First-principles data

Cu5F14 (P-1); r2SCAN; magnetization M: 0.05 μB per atom
ThNI (P4/nmm); r²SCAN+D4; magnetization M: 0.00 μB per atom
PrMn3Te2O12 (P1); r2SCAN (remark: 4f moments left out; the magnetic order is undecided); magnetization M: 0.00 μB per atom
Cu₂O (Pn3̄m); HSE06; magnetization M: 0.00 μB per atom
K₄Nb₂S₁₁ (C2); r²SCAN+rVV10; magnetization M: 0.00 μB per atom
TiFe₂Co (F4̄3m); r2SCAN; magnetization M: 1.27 μB per atom
Na₄(O₂)(OH)₂ (Cmce); r²SCAN+rVV10; magnetization M: 0.00 μB per atom
Cd(CN)2 (P-3m1); r2SCAN; magnetization M: 0.00 μB per atom
inverse Heusler Mn2CoSi (F-43m); r2SCAN; magnetization M: 0.75 μB per atom
AgMn(SeO3)2 (P21/c); r2SCAN; magnetization M: 0.00 μB per atom
CsU₂O₆Cl (Cmmm); r2SCAN; magnetization M: 0.00 μB per atom
Li₅Fe₄O₉ (P1); r²SCAN+U; magnetization M: 0.00 μB per atom
BiBS3 (P63); r²SCAN+rVV10; magnetization M: 0.00 μB per atom
BaYCuSe₃ (Cmcm); r2SCAN; magnetization M: 0.00 μB per atom
LaCeIr₄P₄ (P4mm); r2SCAN; magnetization M: 0.00 μB per atom
NaCu₂TiO₄ (I4̄2m); r2SCAN; magnetization M: 0.12 μB per atom
SbAsO₃ (P2₁/c); r2SCAN; magnetization M: 0.00 μB per atom
BaAl₂Te₄ (P4/nbm); r2SCAN; magnetization M: 0.00 μB per atom
La2CI2 (R-3m); r2SCAN; magnetization M: 0.00 μB per atom
Lu2W3O12 (R32); PBE; magnetization M: 0.00 μB per atom
YAuH₂ (P3m1); PBE; magnetization M: 0.00 μB per atom
USb2O6 (C2/m); r²SCAN+rVV10; magnetization M: 0.00 μB per atom
β-LiRhO₂; PBE; magnetization M: 0.00 μB per atom
LiBa₃Zn₅ (Fdd2); r2SCAN; magnetization M: 0.00 μB per atom
Eu₂OI₂ (Ibam); r2SCAN (remark: the magnetic order is undecided); magnetization M: 2.80 μB per atom
LiNiCo₃S₄ (P4̄2m); r2SCAN (remark: the magnetic order is undecided); magnetization M: 0.22 μB per atom
Nb₇Ga (Im3̄m); PBE; magnetization M: 0.00 μB per atom
hexagonal CsMgCl3 (P63/mmc); r²SCAN0; magnetization M: 0.00 μB per atom
CsMnO2 (C2/c); r²SCAN+U; magnetization M: 0.00 μB per atom
Si₂N₂H₃Cl₁₃ (P1); r²SCAN+rVV10; magnetization M: 0.00 μB per atom
Sr9FeO10 (Cm); r²SCAN+U; magnetization M: 0.00 μB per atom
cubic Zr₂C; rev-vdW-DF2; magnetization M: 0.00 μB per atom